Simulation summary

## Si<sub>2</sub>Sb<sub>3</sub>AsO<sub>14</sub> in No. 143
r²SCAN results
remark: doubtful: the cell and its end members may not have kept one structure
energy relative to the composition-weighted average of SiSb<sub>2</sub>O<sub>7</sub> and SiAs<sub>2</sub>O<sub>7</sub> in their P63/m forms: 9.843 meV per atom